Relaxed structures from a DFT study of interstitial H near the interface of orthorhombic HfO2(100) on amorphous SiO2

They can include metastable forms and reference structures, such as a clean host or a free molecule. Learned potentials proposed many of the starting structures, and made any amorphous part.

A periodic cell (HHf100O348Si74, charge -1), relaxed in HSE06:
523
Lattice="11.312 11.2991 0 -11.2096 11.2991 0 0 0 25.829" pbc="T T T"
O -1.601 7.976 0.022
O -0.083 10.218 0.048
O -1.564 19.273 0.011
O -0.045 21.521 0.04
O 2.888 6.013 0.14
O -4.487 12.373 0.148
O -6.321 7.641 0.22
O 4.944 7.649 0.221
O 6.772 12.385 0.151
O 2.929 17.308 0.16
O 0.36 6.774 0.332
O -4.016 8.846 0.257
O 7.243 8.856 0.271
O -1.928 13.207 0.287
O 9.333 13.214 0.293
O 0.395 18.07 0.321
O -8.814 10.918 0.383
O 2.457 10.927 0.382
O -6.322 15.456 0.412
O 4.933 15.457 0.406
Hf 2.452 13.14 0.942
Hf -2.172 4.125 0.956
Hf 1.116 4.972 0.982
Hf -8.813 13.134 0.953
Hf -2.133 15.419 0.958
Hf 1.145 16.264 0.965
Hf -7.712 9.296 1.089
Hf 3.555 9.312 1.108
Hf 0 8.574 1.206
Hf 0.041 19.874 1.195
Hf 4.621 5.878 1.287
Hf -4.448 10.682 1.264
Hf 6.809 10.695 1.267
Hf -5.324 14.096 1.348
Hf 5.933 14.103 1.348
Hf 4.674 17.172 1.296
Hf -3.061 7.386 1.404
Hf -0.782 11.91 1.432
Hf 10.475 11.913 1.442
Hf -3.017 18.684 1.409
O -2.495 10.71 1.747
O 8.758 10.717 1.755
O -6.985 12.916 1.786
O 4.279 12.913 1.773
O -0.343 15.004 1.845
O -0.383 3.715 1.852
O -4.704 6.208 1.877
O 1.861 8.441 1.92
O -4.658 17.503 1.89
O 1.906 19.733 1.891
O 2.016 3.384 2.432
O -5.95 10.058 2.394
O 5.314 10.053 2.398
O 1.002 12.391 2.435
O -3.543 14.628 2.416
O 7.72 14.63 2.415
O 2.064 14.697 2.424
O 0.943 1.095 2.452
O -2.408 5.6 2.571
O 3.178 5.557 2.616
O -7.111 7.883 2.643
O -1.374 7.911 2.565
O -2.359 16.896 2.579
O 3.244 16.875 2.645
O -1.326 19.208 2.555
O 4.16 7.869 2.651
O -0.259 10.192 2.684
O -4.745 12.314 2.718
O 6.51 12.322 2.723
O -0.215 21.493 2.674
O 0.766 17.429 2.939
O 0.72 6.136 2.955
O 7.479 8.649 2.99
O -3.781 8.664 2.977
O -8.244 10.688 3.016
O 3.025 10.685 2.993
O -5.915 15.32 3.014
O 5.34 15.336 3.004
O -1.49 1.634 3.108
O -1.441 12.928 3.1
Hf 0.265 2.85 3.619
Hf -4.224 5.108 3.64
Hf 2.431 7.295 3.618
Hf -6.617 11.814 3.598
Hf 4.64 11.821 3.601
Hf 0.315 14.14 3.607
Hf 2.465 18.603 3.611
Hf -2.02 9.666 3.714
Hf 9.242 9.661 3.715
Hf -4.184 16.408 3.653
Hf 3.434 4.045 3.997
Hf -1 6.285 4.024
Hf -5.627 8.562 3.961
Hf 5.636 8.562 3.975
Hf -9.997 10.842 3.983
Hf 1.276 10.843 3.976
Hf -3.288 13.115 4.014
Hf 7.975 13.119 4.015
Hf 3.475 15.374 4.008
Hf -0.946 17.581 4.017
O 3.565 13.305 4.436
O -0.973 4.225 4.505
O -5.455 6.512 4.472
O 5.795 6.512 4.499
O -3.177 11.068 4.532
O 8.082 11.069 4.525
O -7.726 13.262 4.458
O -0.901 15.529 4.514
O 1.3 20.055 4.501
O 1.291 8.747 4.562
O 0.511 1.294 5.019
O -6.219 10.322 5.008
O 5.079 10.336 5.005
O 0.572 12.58 4.98
O -3.929 14.862 5.043
O 7.33 14.869 5.04
O -1.677 19.377 5.047
O 2.799 5.768 5.064
O -1.737 8.099 5.06
O 2.791 17.113 5.106
O 1.674 3.557 5.204
O -2.826 5.82 5.201
O -7.334 8.059 5.238
O 1.727 14.842 5.203
O -2.775 17.11 5.202
O -0.531 21.642 5.247
O 3.907 8.09 5.257
O -0.56 10.332 5.257
O -5.05 12.599 5.298
O 6.222 12.611 5.301
O 2.548 11.115 5.641
O 0.126 6.509 5.727
O -4.344 8.794 5.675
O 6.933 8.801 5.677
O -8.807 11.052 5.714
O -2.078 13.333 5.74
O -6.537 15.537 5.712
O 4.72 15.572 5.702
O 0.226 17.813 5.72
O 9.178 13.328 5.753
Hf -2.172 4.082 6.283
Hf 4.511 6.334 6.284
Hf 0.084 8.611 6.271
Hf -4.448 10.857 6.266
Hf 6.839 10.868 6.262
Hf -8.924 13.117 6.27
Hf 2.363 13.105 6.257
Hf -2.137 15.373 6.28
Hf 4.606 17.631 6.263
Hf 0.118 19.899 6.257
Hf -3.169 7.408 6.591
Hf -7.634 9.647 6.601
Hf 3.658 9.712 6.621
Hf -0.907 11.926 6.598
Hf 10.371 11.93 6.602
Hf 5.902 14.191 6.639
Hf 1.406 16.412 6.647
Hf -3.142 18.695 6.593
Hf 1.414 5.174 6.662
Hf -5.378 14.167 6.657
H 2.121 7.004 6.819
O -4.865 6.216 7.103
O -4.837 17.504 7.112
O 1.96 19.82 7.124
O -0.361 3.966 7.152
O -2.658 10.792 7.168
O 8.647 10.782 7.162
O -7.099 13.022 7.173
O 4.193 13.084 7.165
O -0.308 15.261 7.159
O 1.808 9.052 7.338
O 0.871 12.428 7.503
O 0.828 1.123 7.578
O -1.377 7.923 7.649
O -5.875 10.201 7.634
O 5.417 10.21 7.634
O -1.353 19.223 7.625
O -3.585 14.72 7.694
O 7.67 14.745 7.701
O 3.194 16.942 7.671
O 3.296 5.461 7.786
O -2.522 5.679 7.822
O -7.004 7.946 7.838
O 4.205 7.96 7.819
O -0.369 10.213 7.822
O -2.476 16.962 7.814
O -0.216 21.467 7.8
O 1.981 3.356 7.905
O -4.71 12.443 7.946
O 6.586 12.471 7.927
O 2.044 14.67 7.903
O -3.765 8.521 8.327
O 7.494 8.521 8.331
O 0.818 17.542 8.332
O -1.512 1.742 8.408
O 0.738 6.119 8.412
O -8.195 10.771 8.366
O 3.139 10.929 8.363
O -1.474 13.036 8.408
O 5.298 15.252 8.411
O -5.92 15.152 8.463
Hf 2.42 7.317 8.715
Hf 0.188 2.89 8.909
Hf -4.342 5.204 8.889
Hf -2.085 9.704 8.878
Hf 9.186 9.69 8.86
Hf -6.492 11.941 8.929
Hf 4.819 11.987 8.934
Hf 0.25 14.129 8.911
Hf -4.304 16.487 8.891
Hf 2.544 18.699 8.853
Hf 1.271 10.62 9.041
Hf -10.047 10.787 9.132
Hf -1.118 6.395 9.195
Hf -1.042 17.679 9.16
Hf 3.427 4.021 9.345
Hf -5.587 8.672 9.273
Hf 5.66 8.671 9.287
Hf -3.312 13.221 9.322
Hf 7.973 13.231 9.327
Hf 3.469 15.32 9.329
O 1.261 20.028 9.642
O -5.588 6.584 9.674
O 5.669 6.574 9.669
O 1.187 8.616 9.68
O -1.014 4.315 9.813
O -0.926 15.614 9.801
O 8.263 11.225 9.945
O -2.998 11.223 9.967
O 0.77 12.447 9.977
O -7.694 13.228 9.984
O 3.628 13.285 9.999
O 0.625 1.227 10.085
O 2.716 5.852 10.248
O -1.72 8.142 10.238
O -6.118 10.436 10.226
O 5.19 10.466 10.202
O 2.77 17.108 10.231
O -1.643 19.423 10.211
O -0.565 10.313 10.339
O -0.541 21.631 10.332
O -2.892 5.955 10.383
O -3.926 14.993 10.393
O 7.329 15.009 10.385
O -2.829 17.24 10.369
O -7.396 8.172 10.51
O 1.603 3.54 10.597
O 3.939 8.213 10.574
O -5.043 12.749 10.595
O 6.243 12.765 10.588
O 1.642 14.804 10.577
O -4.297 8.923 10.949
O 6.983 8.922 10.939
O -0.053 6.519 11.046
O -6.571 15.598 11.043
O 4.697 15.61 11.03
O 0.057 17.829 10.992
O -2.158 2.201 11.144
O 2.268 10.742 11.062
O -9.018 10.812 11.099
O -2.085 13.489 11.117
Hf 4.431 6.407 11.421
Hf 0.122 8.616 11.443
Hf 2.216 12.778 11.419
Hf 4.491 17.686 11.414
Hf 0.173 19.924 11.408
Hf -2.251 4.26 11.478
Hf -9.053 12.848 11.485
Hf -2.19 15.548 11.457
Hf -4.564 10.927 11.646
Hf 6.715 10.927 11.635
Hf -1.287 11.676 11.628
Hf 9.994 11.706 11.644
Hf 1.237 5.263 11.829
Hf -3.065 7.538 11.832
Hf 1.282 16.53 11.814
Hf -3.012 18.824 11.814
O -4.906 6.344 12.142
Hf -5.318 14.342 12.074
Hf 5.939 14.34 12.064
O -4.85 17.641 12.135
O 1.81 8.19 12.314
Hf -7.933 9.473 12.279
Hf 3.333 9.454 12.304
O 1.863 19.509 12.278
O -0.447 3.977 12.496
O 0.341 12.761 12.51
O -0.39 15.262 12.477
O 0.276 1.476 12.591
O -2.837 11.035 12.572
O 8.44 11.047 12.567
O 3.01 5.784 12.818
O 3.055 17.078 12.795
O -1.407 8.159 12.887
O -0.314 10.292 12.92
O 3.486 12.235 12.913
O -7.763 12.285 12.939
O -2.443 17.072 12.95
O -1.344 19.452 12.855
O -0.248 21.58 12.9
O -2.513 5.785 12.966
O 5.176 10.335 13.042
O -6.103 10.352 13.05
O -6.669 7.713 13.143
O -5.144 12.557 13.092
O 6.107 12.552 13.074
O 1.894 3.264 13.239
O 4.603 7.694 13.188
O 1.945 14.553 13.215
O -3.75 15.075 13.194
O 7.49 15.086 13.2
Si 0.344 14.129 13.343
Si 0.281 2.864 13.391
O -4.002 8.243 13.538
O 7.282 8.225 13.53
O 4.572 14.677 13.54
Si -5.189 7.203 13.553
Si 6.09 7.188 13.557
O -6.676 14.693 13.561
Si -6.44 11.807 13.746
Si 4.817 11.789 13.729
O 0.85 17.119 13.735
O 0.804 5.818 13.761
Si -0.959 9.265 14.007
Si -0.897 20.551 13.983
Si -3.478 5.134 14.116
Si -3.399 16.422 14.108
O -8.541 9.832 14.159
O 2.724 9.827 14.194
Si 2.279 6.101 14.303
Si 3.2 14.778 14.335
Si 2.324 17.39 14.28
Si 3.161 3.494 14.355
O -4.814 5.98 14.595
O -4.732 17.264 14.592
O 0.306 8.715 14.831
O -0.211 13.922 14.796
O 0.367 19.997 14.806
O -0.261 2.672 14.852
O -2.091 9.603 15.114
O 9.19 9.595 15.099
O 2.934 16.152 15.133
Si 1.941 20.188 15.149
O 2.894 4.864 15.156
O 2.522 7.404 15.2
Si 1.882 8.897 15.182
O 2.589 18.7 15.163
O -6.457 11.968 15.376
O 4.802 11.963 15.358
O 2.887 13.62 15.429
O -2.515 16.264 15.449
O -2.594 4.975 15.456
O -8.363 13.636 15.451
O -10.825 11.592 15.969
O 0.422 11.577 15.956
Si -0.181 13.051 16.149
Si -0.237 1.758 16.179
Si -7.12 13.118 16.336
Si 4.131 13.109 16.317
O -1.791 7.347 16.421
O -1.73 18.642 16.418
O -6.174 14.442 16.507
O 5.067 14.442 16.487
Si -2.088 8.935 16.601
O -1.732 12.871 16.558
O 9.522 12.854 16.581
Si -2.011 20.233 16.59
Si -1.891 5.763 16.692
O 1.794 9.501 16.708
Si -1.825 17.058 16.689
O 1.868 20.795 16.671
O -0.496 5.011 17.035
O -0.424 16.319 17.027
Si 0.557 10.45 17.134
Si 0.642 21.742 17.124
O 0.536 2.625 17.301
O 0.605 13.936 17.25
O -3.74 14.367 17.287
O 7.503 14.373 17.256
O -3.514 9.141 17.399
O 7.777 9.151 17.392
O -0.854 9.657 17.384
O -0.769 20.949 17.369
Si -5.197 14.878 17.715
Si 6.046 14.881 17.693
O -7.541 12.688 17.849
O 3.712 12.68 17.832
Si -2.538 13.462 17.818
Si 8.693 13.467 17.817
Si -0.234 3.806 18.097
O -2.674 5.566 18.075
Si -0.154 15.104 18.075
O -5.141 16.451 18.119
O 6.103 16.453 18.101
O -2.606 16.852 18.073
O -10.326 11.259 18.483
O 0.855 11.312 18.478
O -1.591 3.096 18.665
O -3.151 12.236 18.653
O 8.045 12.263 18.661
O -1.499 14.385 18.659
Si -4.227 8.902 18.861
Si 7.071 8.906 18.856
Si -3.971 5.8 18.963
O -5.668 14.051 19.018
O 5.575 14.057 18.997
Si -3.897 17.099 18.97
O 7.297 7.371 19.249
O -5.839 9.048 19.153
O 5.46 9.057 19.151
O 0.639 4.308 19.331
O -4 7.368 19.259
Si -6.971 13.15 19.312
Si 4.277 13.151 19.295
O 0.724 15.608 19.306
O 1.272 6.871 19.66
O 1.297 18.185 19.665
O -3.512 9.928 19.884
O 7.796 9.928 19.878
Si 0.323 10.915 19.949
Si 8.47 11.388 19.943
Si 0.383 22.227 19.942
O 0.572 9.342 20.015
O 10.049 11.28 19.99
Si -2.798 11.368 19.96
O -1.23 11.195 20.094
O -6.511 11.845 20.116
O 4.745 11.851 20.106
O 0.563 20.648 20.084
O 3.319 13.963 20.339
Si 1.206 16.717 20.342
O -3.831 5.057 20.382
Si 1.145 5.415 20.355
O -8.209 8.709 20.387
O 3.089 8.686 20.383
O -7.925 13.961 20.36
O -3.765 16.367 20.397
Si 1.552 8.205 20.535
Si -6.603 8.777 20.579
Si 4.692 8.78 20.575
Si 1.571 19.512 20.555
O 2.612 5.081 20.903
O 2.685 16.399 20.874
O 1.044 11.734 21.119
O -10.231 11.756 21.121
O -3.26 12.198 21.238
O 5.119 15.627 21.195
O -6.146 15.663 21.192
O -6.092 7.432 21.325
O 5.217 7.443 21.323
O 8.036 12.179 21.256
Si 3.556 3.898 21.408
Si 3.599 15.195 21.39
O 0.173 5.517 21.65
O 0.242 16.789 21.646
O -6.224 9.911 21.676
O 5.054 9.921 21.668
Si -6.538 11.481 21.696
Si 4.73 11.49 21.686
Si -4.644 15.925 21.674
Si 6.618 15.912 21.668
O 1.053 7.936 22.056
O 1.107 19.21 22.078
O -4.004 14.567 22.242
O 7.282 14.564 22.233
O -7.962 11.743 22.346
O 3.31 11.749 22.346
Si -3.99 12.973 22.41
Si 7.289 12.971 22.408
Si -9.532 11.97 22.545
Si 1.737 11.957 22.544
O -5.479 12.367 22.531
O 5.794 12.377 22.513
O -4.777 5.769 22.799
Si 0.45 6.623 22.808
O -4.72 17.073 22.816
Si 0.5 17.891 22.814
Si -5.809 7.019 22.868
Si 5.47 7.035 22.872
O 3.361 3.663 23.004
O 3.382 14.966 22.983
O 1.38 2.144 23.143
O 1.42 13.427 23.137
O 4.083 6.721 23.618
O 4.131 17.983 23.63
O -0.901 6.766 23.672
O -5.099 8.215 23.722
O 6.179 8.228 23.731
O -10.034 10.889 23.651
O 1.243 10.874 23.651
O -0.859 18.04 23.664
O 1.622 6.235 23.829
O -3.13 12.71 23.759
O 8.134 12.711 23.767
O 1.666 17.503 23.843
Si 2.505 2.849 24.121
Si 2.542 14.147 24.107
Si 2.826 6.971 24.642
Si 2.872 18.248 24.647
O -7.904 13.036 24.946
O 3.355 13.044 24.933
O 2.708 19.774 25.144
O 2.654 8.488 25.162
Si -5.393 8.675 25.226
Si 5.871 8.685 25.233
Si -10.117 11.066 25.238
Si 1.154 11.061 25.237
Si -1.098 6.434 25.263
Si -3.298 13.22 25.257
Si 7.964 13.229 25.261
Si -1.064 17.729 25.258
O 1.878 3.576 25.487
O -0.608 4.795 25.519
O 1.916 14.875 25.472
O -0.574 16.088 25.515
O -6.06 10.098 25.616
O 5.202 10.107 25.621
O -3.788 14.716 25.613
O 7.477 14.726 25.614
O 0.639 12.526 25.747
O 0.585 1.231 25.759
O -2.647 5.893 25.805
O -2.61 17.188 25.81
